Calculated properties

BaSrHfS<sub>4</sub> (Cmmm), +0.5% isotropic strain within the (001) plane; HSE06 hybrid DFT (remark: doubtful); electron band mass: 0.27 m₀
CdSnP<sub>2</sub> chalcopyrite, +1.8% shear deformation between [110] and [001]; HSE06 hybrid DFT; electron band mass: 0.08 m₀ [observed: unstrained CdSnP2 (chalcopyrite, I-42d): electron mass 0.036 m_e (300 K)]
BI3 (P63/m), at 4 GPa; TASK; electron band mass: 1.11 m₀
Sr<sub>4</sub>ZnCdSi<sub>4</sub>O<sub>2</sub>S<sub>12</sub> (P-4); DFT (PBEsol); electron band mass: 0.35 m₀
B5PAs3Sb (R3m), +1% biaxial strain in the (0001) plane; r2SCAN meta-GGA; electron band mass: 0.32 m₀
SeS (P1); rMGGAC; electron band mass: 0.93 m₀
SrSnS<sub>3</sub> (Cmcm); r2SCAN+SOC; electron band mass: 0.18 m₀
C<sub>22</sub>H<sub>12</sub>N<sub>2</sub>O<sub>2</sub>S (P-1), at 4 GPa; DFT-LDA (remark: doubtful); electron band mass: 3.71 m₀